First-principles data

Task: estimate the HSE06+D3(BJ) result for ZnC in P-3m1.
Answer: density of states within about 0.4 eV of the Fermi energy 0.122 states/eV per atom

Task: estimate the rev-vdW-DF2 result for PdTa2Se6 in C2/m.
Answer: density of states within about 0.4 eV of the Fermi energy 0.184 states/eV per atom

Q: What does r2SCAN give for alpha-FeMoO4 in C2/m?
A: The density of states within about 0.4 eV of the Fermi energy is 0.299 states/eV per atom, the spin polarisation near the Fermi level is -99.67 % and the maximum site-projected spin moment is 3.652 μB.

Q: What does HSE06 give for neutral Sc on the Hf site (next to 3 Hf, 1 Sc and 12 Zn) in Zn8Hf3Sc in P3m1 (36-atom simulation cell)?
A: The density of states within about 0.4 eV of the Fermi energy is 0.642 states/eV per atom.

Task: estimate the r2SCAN+D3(BJ) result for a Pb substitutional on Ta in 1T-tantalum disulphide (site fraction 1/18) (remark: doubtful: the cells may differ in a second way, such as a distortion that only some of them made, so their differences needn't come from the stated change).
Answer: density of states within about 0.4 eV of the Fermi energy 0.408 states/eV per atom

Q: What does HSEsol give for Zn substituting for Co in LaIrCoSi2 in I-4m2 (1 in 5)?
A: The density of states within about 0.4 eV of the Fermi energy is 0.294 states/eV per atom.

Q: What does PBEsol give for a neutral La-site vacancy (12-fold site) in Al4La3Si6 in P-3m1 (52-atom simulation cell)?
A: The density of states within about 0.4 eV of the Fermi energy is 0.340 states/eV per atom.

Task: estimate the r2SCAN+SOC result for a neutral Cu vacancy in HfIrCu4 in F-43m (24-atom cell).
Answer: density of states within about 0.4 eV of the Fermi energy 0.604 states/eV per atom